MoP (space group P-6m2), N migration by the interstitial mechanism, in the fastest direction, within the (001) plane, under 1 bar of N2, as if the solution stayed dilute and no compound formed / RPBE + harmonic transition-state theory on rescaled r2SCAN geometries and vibrations (remark: not checked against measurements) / log₁₀ of the permeability Φ (atoms m⁻¹ s⁻¹) at 100 °C: -48.3 / log₁₀ of the permeability Φ (atoms m⁻¹ s⁻¹) at 400 °C: -18.8 / log₁₀ of the permeability Φ (atoms m⁻¹ s⁻¹) at 800 °C: -5.0
aluminum (space group Fm-3m, no. 225), phosphorus interstitial migration, under 1 bar each of PH3 and H2, as if the solution stayed dilute and no compound formed / PBEsol + harmonic transition-state theory on rescaled r2SCAN geometries and vibrations (remark: not checked against measurements; the barrier differs much at the rougher settings that chose the path) / log₁₀ of the permeability Φ (atoms m⁻¹ s⁻¹) at 100 °C: -7.2 / log₁₀ of the permeability Φ (atoms m⁻¹ s⁻¹) at 400 °C: 6.2 / log₁₀ of the permeability Φ (atoms m⁻¹ s⁻¹) at 800 °C: 12.5
tantalum nitride (space group P-62m, no. 189), bromine interstitial migration, at rest Br takes a site of N and pushes that atom out, in the fastest direction, along [001], under 1 bar each of HBr and H2, as if the solution stayed dilute and no compound formed / r2SCAN + harmonic transition-state theory (remark: not checked against measurements; the small cell strains the interstitial, raising its energy; the small cell strains the saddle, raising its energy; one saddle of the network is mostly a move of host atoms, with an assumed prefactor; a lower path may have been missed) / log₁₀ of the permeability Φ (atoms m⁻¹ s⁻¹) at 100 °C: -163.5 / log₁₀ of the permeability Φ (atoms m⁻¹ s⁻¹) at 400 °C: -83.0 / log₁₀ of the permeability Φ (atoms m⁻¹ s⁻¹) at 800 °C: -45.7
Nb4N3 (space group I4/mmm, no. 139), hydrogen interstitial migration, no tunneling, in the fastest direction, within the (001) plane, under 1 bar of H2, as if the solution stayed dilute and no compound formed / RPBE + harmonic transition-state theory on rescaled r2SCAN geometries and vibrations (remark: not checked against measurements; a lower path may have been missed; beyond the dilute limit, so only a formal value) / log₁₀ of the permeability Φ (atoms m⁻¹ s⁻¹) at 100 °C: -19.0 / log₁₀ of the permeability Φ (atoms m⁻¹ s⁻¹) at 400 °C: -1.6